Computed values

Hf5B6 (Cmmm) / Eliashberg theory (on r²SCAN's linear response, with PBEsol's spin-orbit correction) / Sommerfeld coefficient γ (r2SCAN, SOC-corrected where applicable) 9.47 mJ/(mol K²) / anisotropic Migdal–Eliashberg critical temperature T$_c$ (r²SCAN, SOC-corrected where applicable) 0.0 K / total EPC strength 0.29 / T$_c$ (isotropic Migdal–Eliashberg) 0.0 K / λ⟨ω²⟩ (r2SCAN, with any SOC correction) 480 meV² / logarithmic moment ω$_{log}$ of the Eliashberg spectral function at the r2SCAN level, after any spin-orbit correction 27.4 meV